{"formula": "an isolated pair of neutral Zn atoms", "case": "lowest electronic state found", "xc": "scalar-relativistic r2SCAN", "E_HOMO at R = 1.2 Å [eV]": -4.38, "E_HOMO at R = 1.3 Å [eV]": -4.14, "E_HOMO at R = 1.4 Å [eV]": -3.96, "E_HOMO at R = 1.5 Å [eV]": -4.28, "E_HOMO at R = 1.6 Å [eV]": -4.35, "E_HOMO at R = 1.8 Å [eV]": -4.49}
{"formula": "gas-phase dissociative electron attachment e⁻ + GeH2(NMe3) → GeH(NMe3)⁻ (as loosely held pieces) + H", "xc": "r2SCAN-D4//ωB97X-D3(BJ)", "remark": "not checked against measurements", "thermodynamic threshold energy at 0 K [eV]": 2.60}